Calculated properties

According to HSE06@PBE, Zn₂HgSeTe₂(100) surface in Imm2, no. 44 (slab thickness = 4.3 Å) has a conduction band minimum below the vacuum level of 3.44 eV. According to DFT-PBE, the (11-20) surface of Cs2PtCl3I3 in R3m (16.1 Å film) has an avg. NN distance rNN of 2.764 Å, a film thickness t from the outermost nuclear positions of 15.72 Å and a shortest interatomic distance d_min of 2.388 Å.